1. MnFePd6 (P4/mmm): DFT (PBE) volume 14.9 Å³/atom
2. FeCo (Pm-3m), on the lattice of FePd: rev-vdW-DF2 density of states within about 0.2 eV of the Fermi level 0.790 states/eV per atom, mean Fermi velocity 3.287 10⁵ m/s, spin polarisation near the Fermi level -59.95 %, largest spin moment on one atom 2.954 μB; vs expt.: unstrained FeCo (CuZn type, Pm-3m): ordered moment 3 μB (for Fe, ordered state)
3. Si2N2O (Cmc2_1, orthorhombic), +2% uniaxial strain along [100]: HSE06@PBE calculated smallest direct gap 6.204 eV
4. Eu2SeTe (P4/mmm, tetragonal): MACE-MPA-0 (machine-learned potential) (remark: without LO-TO splitting) top optical phonon 138 cm-1
5. WTiO4 (Cmmm, orthorhombic): PET-MAD-S 1.6 (machine-learned potential) (remark: without LO-TO splitting) top optical phonon 693 cm-1
6. Li3Ni2NbO6 (C2/m): PBE+U energy of formation -2.21 eV/atom
7. Ba2LuNbO6 (Fm-3m): r2SCAN meta-GGA calculated band gap 3.43 eV
8. PbCdTe2 (P-6m2, hexagonal), at 3 GPa: rev-vdW-DF2 volume 36.9 Å³/atom